DFT results

bismuth titanate in C2/m by DFT-r2SCAN → hydrostatic pressure coefficient of the energy gap 26.0 meV/GPa, theoretical bandgap volume deformation potential α_V -2.08 eV, theoretical hydrostatic deformation potential of the lowest direct gap (dE/d ln V) -2.38 eV, B 79.9 GPa
Ta2WO6 in P4_2/mnm by r2SCAN+U → hydrostatic pressure coefficient of the energy gap 4.1 meV/GPa, theoretical bandgap volume deformation potential α_V -0.97 eV, theoretical hydrostatic deformation potential of the lowest direct gap (dE/d ln V) -1.89 eV, logarithmic derivative of the magnetic moment with respect to volume 0.70, B 238 GPa
Mn2GaCr3S8 in R-3m by DFT-r2SCAN → hydrostatic pressure coefficient of the energy gap -21.9 meV/GPa, theoretical bandgap volume deformation potential α_V 1.92 eV, theoretical hydrostatic deformation potential of the lowest direct gap (dE/d ln V) 1.92 eV, logarithmic derivative of the magnetic moment with respect to volume 0.31, B 87.7 GPa
sodalite-type Mg4P6N12S by DFT-r2SCAN → hydrostatic pressure coefficient of the energy gap 45.1 meV/GPa, theoretical bandgap volume deformation potential α_V -6.91 eV, theoretical hydrostatic deformation potential of the lowest direct gap (dE/d ln V) -7.50 eV, B 153 GPa